Calculated properties

PBEsol run on TaWC2 in R-3m finished: volume = 10.5 Å³/atom